First-principles data

1. *Pt(CO) → *Pt + *CO on Pt(111): rev-vdW-DF2 length of the breaking Pt-C bond in the transition state 2.58 Å, abs(ν_imag) at the TS, rigid slab 184 1/cm, net charge on the adsorbate at the saddle point (Bader partitioning) -0.09 e, ZPE correction to the forward barrier -0.03 eV